(001) ZrNbNi6 surface (space group Cmmm, #65), nonmagnetic calculation by PBEsol → surface formation energy 2.54 J m⁻²
CaBi2Mn3O11 (space group Pn-3), (111) surface by r²SCAN → ionisation energy 6.51 eV
Sc2V3Si4 (space group Pnma, #62) by r²SCAN → density ρ 4.41 g/cm³, E_hull (compound itself excluded from the hull) 7 meV per atom, E_coh per atom 5.30 eV per atom, DOS at EF 0.42 per eV per atom
Ac2C2N (space group I41/amd) by r2SCAN+rVV10 → volume 19.5 Å³/atom
(001) Au2Ge5 surface (space group Pmma, #51), sites: 1 by RPA, on RPBE's structures → E_ads^RPA(OH) 0.75 eV
Ta3CdP2S2 (space group P-62m, #189) by r²SCAN → volume 18.2 Å³/atom
ThCo5 (space group P6/mmm) by r²SCAN → current spin polarization P (majority minus minority) 45 %, lowest plasma frequency ωp along any direction 3.02 eV, highest Drude plasma frequency along any direction 3.81 eV, resistivity × mean free path (ρλ) 15.8 10⁻¹⁶ Ω m², product of bulk resistivity and mean free path along the most favourable axis 12.8 10⁻¹⁶ Ω m², highest ρλ among the transport axes 18.0 10⁻¹⁶ Ω m²
YRu2Sb (space group Fm-3m, #225) by r2SCAN+rVV10 → volume 17.4 Å³/atom